Computed values

With r²SCAN-D4//ωB97X-D3(BJ), we obtain for the gas-phase dissociative ionization e⁻ + W(NtBu)(NMe2)2 → W(NtBu)(NMe2) + NMe2⁺ (rearranged) + 2 e⁻ (remark: not checked against measurements; a ground state's spin is unsure) a thermochemical threshold energy at 0 K of 9.83 eV.